DFT results

MgIn3 (Pm-3m, no. 221), (1 1 1) slab, 10.7 Å film by GGA-PBE -> vacuum work function 3.84 eV
PbBi (Fm-3m, no. 225), (0 0 1) slab, 9.6 Å film by LDA -> vacuum work function 4.52 eV